Simulation summary

With AM05, we obtain for BaCa3SbTe2Cl (Immm) a formation energy of -1.5 eV per atom. With GGA-PBEsol, we obtain for Cs2ZnMgI2Br4 (I4/mmm) a formation energy of -1.4 eV per atom. Calculations on chalcopyrite NaPN2 with r²SCAN+rVV10 yield a formation energy of -0.9 eV per atom. Calculations on In2Ga3P3Te2Se (Pmm2) with MACE-MPA-0 (machine-learned potential) yield a formation energy of -0.4 eV per atom. Calculations on MgYPd4 (F-43m) with r²SCAN yield a formation energy of -0.7 eV per atom. Calculations on ZrGeO4 (I4_1md) with MS1 yield a formation energy of -2.6 eV per atom. With RPA@r²SCAN, we obtain for HfTiSi (P4/nmm) a formation energy of -0.7 eV per atom. Calculations on LaScRh (P4/nmm) with PET-MAD-S 1.6 (machine-learned potential) (remark: doubtful: it relaxed to a cell whose proportions differ from the given one's by over 8%) yield a formation energy of -0.7 eV per atom. With r²SCAN, we obtain for InGa5P6 (P-4m2) a formation energy of -0.5 eV per atom. With r²SCAN, we obtain for Lu2VAsO8 (I-4m2) a formation energy of -2.9 eV per atom. Calculations on RhPt3Zn4 (P4/mmm) with GGA-PBEsol yield a formation energy of -0.5 eV per atom. With r²SCAN, we obtain for ScCuOS (R-3m) a formation energy of -2.1 eV per atom. With HSE06, we obtain for BeZn4Se2Te3 (Cm) a formation energy of -0.7 eV per atom. With r²SCAN, we obtain for Ir2Ni2GeSi (P4mm) a formation energy of -0.3 eV per atom. Calculations on Cu3Ni (R-3m) with vdW-DF-C09 (remark: doubtful: it includes the strain energy of another functional's geometry) yield a formation energy of 0.0 eV per atom. With SOGGA, we obtain for Mg3Zn3GeO8 (C2/m) (remark: doubtful: it includes the strain energy of another functional's geometry) a formation energy of -2.0 eV per atom. With rVV10, we obtain for Zr3Te2S2Se2 (Cm) a formation energy of -1.3 eV per atom. Calculations on Cs3Au2Br (Immm) with PET-OMat-S (machine-learned potential) yield a formation energy of -0.9 eV per atom. Calculations on RhAl6Ge2 (P-62m) with OFR2 yield a formation energy of -0.3 eV per atom. With optB86b-vdW, we obtain for BaSrZr2O6 (P-6m2) (remark: doubtful: it includes the strain energy of another functional's geometry) a formation energy of -3.5 eV per atom. Calculations on AlAu2Cu9 (P-3m1) with WC (remark: doubtful: it includes the strain energy of another functional's geometry) yield a formation energy of -0.1 eV per atom. With LDA, we obtain for ordered Hf3Te1.5Se0.5 (Amm2) (remark: doubtful: it includes the strain energy of another functional's geometry) a formation energy of -0.7 eV per atom. Calculations on VMoSe4 (P-6m2) with BEEF-vdW yield a formation energy of -0.7 eV per atom. Calculations on Ag6TeSe6 (R-3m) with GGA-PBEsol yield a formation energy of 0.0 eV per atom.